DFT results

We ran optB88-vdW//rev-vdW-DF2 on SiH3 adsorbed on Mo(110) precovered with 5.3 Cl per nm² (1.12 nm² cell) (remark: the same calculation in rev-vdW-DF2 missed its lab check on clean surfaces; the layer rearranges into a higher form than its reference, and a lower one may exist) and found that its ΔE_form (ref. SiH₄(g) and H₂(g)) is -1.38 eV and its shift in adsorption energy vs. the clean surface (positive if weaker) is 0.58 eV. When Al(C₂H₅) on the Al/Sc-terminated (111) surface of Al₃Sc is calculated with r2SCAN+rVV10//rev-vdW-DF2 (remark: the same calculation in rev-vdW-DF2 missed its lab check), the E_f [reference phases: Al(s), CH₄(g), H₂(g)] is 0.85 eV. When CHOH_ads on copper (111) is calculated with RPBE//rev-vdW-DF2 (remark: the same calculation in rev-vdW-DF2 missed its lab check), the E_f [CH₄(g)/H₂O(g)/H₂(g) reference] is 3.11 eV. We ran r2SCAN+rVV10//rev-vdW-DF2 on W((CH3)3CN) adsorbed on Si-terminated tetragonal WSi2(112) (remark: the same calculation in rev-vdW-DF2 missed its lab check) and found that its E_form using solid W and CH₄, NH₃ and H₂ gases as references is 2.67 eV. We ran optB88-vdW//rev-vdW-DF2 on C₂H₅_ads on cobalt (0001) (remark: the same calculation in rev-vdW-DF2 missed its lab check) and found that its ΔE_form (ref. CH₄(g) and H₂(g)) is 1.09 eV. When OSiO on the Al/Ir-terminated (110) surface of IrAl is calculated with RPBE//rev-vdW-DF2 (remark: the same calculation in rev-vdW-DF2 missed its lab check), the E_f [H₂O(g)/SiH₄(g)/H₂(g) reference] is -1.81 eV. When a single N₂ molecule in an interstitial position in amorphous 2:1 In-Zn oxide (void-adjacent site where it sits as molecular N₂ in charge state 0, neither N bonded to a metal, EF at the CBM, relative to N₂ gas) is calculated with HSE06 (relaxed in HSE06) (remark: a learned potential made the glass; not checked against measurements; without dispersion; one site in one model), the E_form, charge state 0 is 0.76 eV. We ran r2SCAN+rVV10//rev-vdW-DF2 on cyclo[CCHCHCHCH] adsorbed on Al-terminated γ-TiAl(110) (remark: the same calculation in rev-vdW-DF2 missed its lab check; the slab's lower magnetic state isn't used) and found that its ΔE_form (ref. CH₄(g) and H₂(g)) is 6.64 eV.